| crystal | symmetry | system | functional | remark | result |
|---|---|---|---|---|---|
| strontium magnesium gold germanide (Sr₂MgAu₄Ge₃) | C222 | substitutional In on the Ge site (In(Ge)) (4-fold site), sublattice concentration 1/9 | MACE-MPA-0 (machine-learned potential) | - | substitution energy E_sub -0.13 eV |
| calcium iridium oxide (CaIrO₄) | P2₁/c | - | DFT-PBEsol | - | density of states within about 0.4 eV of the Fermi energy 0.665 states/eV per atom; spin polarization near the Fermi level 10.20 %; largest single-site spin moment (m_max) 0.280 Bohr magnetons |
| ordered Mg₀.₅Cd₀.₅Te(010) | C2/m | slab thickness = 10.5 Å | DFT-r2SCAN | doubtful | density of states within about 0.2 eV of the Fermi energy 0.135 states/eV per atom |
| SnNb₄C₂S(112̄0) | P6̄m2 | slab thickness = 8.1 Å | DFT-r2SCAN | - | mean distance to the closest neighbouring atom 2.284 angstrom; vertical distance between the film's topmost and bottommost nuclei 7.154 angstrom; shortest interatomic distance 2.064 angstrom |
| intermetallic Sc₄FeZn₃ | P4/mmm | - | PBEsol+DMFT | - | calculated E_gap 0.00 eV |
| B-ditantalum pentoxide(001) | - | slab thickness = 10.7 Å | DFT-HSE06 | - | ionization potential 8.93 eV |
| ordered Si₀.₇₅Ge₀.₂₅S₂ | P1 | - | r2SCAN+D3(BJ) | - | ΔEf -0.74 eV atom⁻¹ |
| calcium nickel arsenide (Ca₆NiAs₂) | P6̄2m | neutral Ni-on-As antisite (Ni(As)), relative to the pure elements, supercell of 27 atoms | MS-B86bl | doubtful: it includes the strain energy of another functional's geometry | defect formation enthalpy ΔHf 3.23 eV |
| intermetallic La₃Pt₇Ag₂ | C2/m | neutral La vacancy (V(La)) (20-fold site), relative to the pure elements, supercell of 36 atoms | rev-vdW-DF2 | doubtful: it includes the strain energy of another functional's geometry | defect formation enthalpy ΔHf 3.18 eV |
| intermetallic Nb₂CoAl₃ | P6₃/mmc | - | SevenNet-l3i5 (machine-learned potential) | without LO-TO splitting | maximum zone-center phonon frequency (no LO-TO splitting) 576 cm⁻¹ |
| intermetallic TaNb₆(100) | I4/mmm | slab thickness = 4.9 Å | DFT-HSE06 | - | vacuum work function 3.65 eV |
| titanium gallium nitride (Ti₂GaN) | P6₃/mmc | substitutional Nb on the Ti site (Nb(Ti)), sublattice concentration 1/16 | SG4 | - | density of states within about 0.4 eV of the Fermi energy 0.435 states/eV per atom |